{"formula": "CuSiO3", "sg": "Pmma, no. 51", "xc": "r2SCAN+rVV10 shifted to the HSE06 gap", "onset of direct absorption at 1 per μm [eV]": 4.51, "theoretical onset above band gap [eV]": 0.19, "onset of direct absorption at 10 per μm [eV]": 4.71, "direct absorption at 589 nm [per μm]": 0.00, "efficiency of an ideal solar cell 0.5 μm thick by direct absorption [%]": 0.0}
{"formula": "C7H7KO6S", "sg": "P-1, no. 2", "xc": "r2SCAN+rVV10 shifted to the HSE06 gap", "onset of direct absorption at 1 per μm [eV]": 4.36, "theoretical onset above band gap [eV]": 0.00, "onset of direct absorption at 10 per μm [eV]": 4.40, "direct absorption at 589 nm [per μm]": 0.00, "efficiency of an ideal solar cell 0.5 μm thick by direct absorption [%]": 0.0}
{"formula": "ordered Cs0.5K1.5Se", "sg": "Pmc2_1, no. 26", "xc": "r2SCAN+rVV10 shifted to the HSE06 gap", "onset of direct absorption at 1 per μm [eV]": 3.16, "theoretical onset above band gap [eV]": 0.14, "onset of direct absorption at 10 per μm [eV]": 4.01, "direct absorption at 589 nm [per μm]": 0.00, "efficiency of an ideal solar cell 0.5 μm thick by direct absorption [%]": 3.1}
{"formula": "Ba2Zn3F10", "sg": "C2/m, no. 12", "xc": "r2SCAN shifted to the HSE06 gap", "onset of direct absorption at 1 per μm [eV]": 8.04, "theoretical onset above band gap [eV]": 1.03, "onset of direct absorption at 10 per μm [eV]": 8.77, "direct absorption at 589 nm [per μm]": 0.00, "efficiency of an ideal solar cell 0.5 μm thick by direct absorption [%]": 0.0}
{"formula": "TlAlO2", "sg": "R32", "xc": "r2SCAN shifted to the HSE06 gap", "onset of direct absorption at 1 per μm [eV]": 3.76, "theoretical onset above band gap [eV]": 0.36, "onset of direct absorption at 10 per μm [eV]": 4.09, "direct absorption at 589 nm [per μm]": 0.00, "efficiency of an ideal solar cell 0.5 μm thick by direct absorption [%]": 0.3}
{"formula": "AcHTe", "sg": "P-6m2, no. 187", "xc": "r2SCAN+rVV10 shifted to the HSE06 gap", "onset of direct absorption at 1 per μm [eV]": 2.97, "theoretical onset above band gap [eV]": 0.21, "onset of direct absorption at 10 per μm [eV]": 3.41, "direct absorption at 589 nm [per μm]": 0.00, "efficiency of an ideal solar cell 0.5 μm thick by direct absorption [%]": 4.5}
{"formula": "MnSO3", "sg": "P2_1/c, no. 14", "xc": "r2SCAN+U shifted to the HSE06 gap", "onset of direct absorption at 1 per μm [eV]": 5.65, "theoretical onset above band gap [eV]": 0.05, "onset of direct absorption at 10 per μm [eV]": 6.23, "direct absorption at 589 nm [per μm]": 0.00, "efficiency of an ideal solar cell 0.5 μm thick by direct absorption [%]": 0.0}
{"formula": "NaPuSiS4", "sg": "P-1", "xc": "r2SCAN shifted to the HSE06 gap", "onset of direct absorption at 1 per μm [eV]": 2.90, "theoretical onset above band gap [eV]": 0.03, "onset of direct absorption at 10 per μm [eV]": 4.50, "direct absorption at 589 nm [per μm]": 0.00, "efficiency of an ideal solar cell 0.5 μm thick by direct absorption [%]": 5.5}